Calculated properties

Task: estimate the DFT (r2SCAN) result for a neutral vacant Zr site (VZr) in Zr2TaC3 (zirconium tantalum carbide) (P-3m1) (24-atom host supercell).
Answer: D(E) averaged from about 0.4 eV below to about 0.4 eV above EF 0.268 states/eV per atom

Task: estimate the SevenNet-l3i5 (machine-learned potential) result for a neutral interstitial H atom (H_i) in chalcopyrite beryllium silicon nitride (32-atom supercell, elemental reference states).
Answer: ΔEf 1.38 eV

Task: estimate the DFT-PBEsol result for a (110)-oriented surface of hafnium(IV) silicate (HfSiO4) (F-43m) (d_slab = 11.7 Å).
Answer: calculated direct band gap 0.847 eV

Q: What does DFT-PBEsol give for a sheet of In3GaSe4?
A: The calculated band-gap energy is 1.65 eV.

Task: estimate the PBE+D3(BJ) result for a freestanding sheet of TaMoAs2I2 (Cm) (2-layer-thick film).
Answer: D(E) averaged from about 0.2 eV below to about 0.2 eV above EF 0.415 states/eV per atom

Task: estimate the DFT-PBEsol result for a (100)-oriented surface of ZrTiSi2 (zirconium titanium silicide) (Pmn21) (d_slab = 3.7 Å) (remark: doubtful: it includes the strain energy of another functional's geometry).
Answer: γ_surf 2.12 J/m^2

Task: estimate the DFT-PBE result for a (010)-oriented surface of SrZn2Si2 (strontium zinc silicide) (Imm2) (d_slab = 8.9 Å) (remark: doubtful).
Answer: D(E) averaged from about 0.2 eV below to about 0.2 eV above EF 0.398 states/eV per atom

Task: estimate the DFT-PBEsol result for a freestanding sheet of Al5InTeSe3S2 (remark: doubtful).
Answer: ionization energy 5.47 eV